Simulation summary

Q: What does HISS give for the Bi2ScS4Cl (010) surface (C2/m) (film 9.8 angstroms in thickness)?
A: The VBM depth below vacuum is 6.6 eV.